Calculated properties

HSE06-D3(BJ)//r²SCAN+rVV10 gives the reaction MoO2Cl2 → MoO2Cl* + Cl* (with one of the surface's O pulled off it and onto the Mo in the product's settled form) on a-HfO2 with 6.7 F/nm² (1.19 nm² cell) (remark: not checked against measurements; one patch of a glass that a learned potential made; the slab has a lower form) a reaction energy with the products still adsorbed and the surface annealed, referenced to the separated reactants of -2.12 eV.